Si, interstitial Hf atom, charge +2, spin 1, about C3v symmetry, nucleus: Si with 4 Si at 2.35 to 2.52 Å and 1 Hf at 2.78 Å, 2.78 Å from the atom with the most spin, mean of 3 alike by r²SCAN on HSE06 geometries (remark: the ground state is unsure) => ∫(ρ↑ − ρ↓) dV over the atom's Voronoi cell 0.082 electrons